crystal & symmetry & system & method & result \\
\hline
WSe$_{2}$ & - & 2D slab & CHGNet 0.3.0 (machine-learned potential) & minimum optical phonon frequency ω$_{min}$ at the Γ point (imaginary modes negative) 137.4 cm-1 \\
tetragonal Tl$_{2}$SiBrI$_{5}$ & I4mm, #107 & constrained to the Cs$_{2}$SiBrI$_{5}$ lattice & DFT (LDA) & theoretical band gap 0.00 eV \\